DFT results

[MACE-MPA-0 (machine-learned potential)] Pd8HgGe2 (space group C2/m): lowest zone-center optical phonon frequency (negative if imaginary) = 53.85 cm-1
[MACE-MPA-0 (machine-learned potential)] NbTiPt6 (space group P4/mmm): C44 = 109.1 GPa, ν (Hill average) = 0.326, aggregate compressional wave velocity V_P = 4.658 km/s, transverse wave speed c_T in a polycrystalline solid = 2.365 km/s, Debye temperature from elastic constants = 315.5 K
[DFT (PBEsol)] Ga5Al2Sb7 (space group I-4m2): hole effective mass m_h* harmonically averaged over directions = 0.061 m0
[HSEsol] Fe13Ge3 (space group Pm-3m), +0.75% uniaxial deformation along [110]: calculated E_gap = 0.00 eV